DFT results

## Zr4Ti2TaBi (space group Amm2)
DFT-HSE06 results
formation energy per atom: -0.01 eV/atom

## C8H6Se2 (space group P21/c)
r²SCAN+D3(BJ) results
directionally averaged hole effective mass (harmonic mean): 2.393 m_0

## Pt2Si3 (space group P63/mmc), +1% uniaxial strain along [11-20]
WC results
N(E) within ~0.2 eV of EF: 0.293 states/eV per atom

## PdZrF6 (space group I4/m), on the lattice of CuZrF6
DFT-r2SCAN results
N(E) within ~0.2 eV of EF: 0.787 states/eV per atom